Calculated properties

| Formula | Space group | System | Method | Remark | Isotropic hyperfine coupling constant of ¹⁷⁷Hf [MHz] | ¹⁷⁷Hf anisotropic hyperfine parameter b (A∥ = a + 2b) [MHz] |
|---|---|---|---|---|---|---|
| monoclinic hafnium oxide | P2₁/c | W_Hf center, charge +1, spin 1/2, about C1 symmetry, nucleus: Hf with 7 O at 2.03 to 2.23 Å, 3.92 Å from the atom with the most spin | PBEsol on HSE06 geometries | hardly checked against measurements for such a metal; the isotropic part lacks core polarization | 7.33 | 0.44 |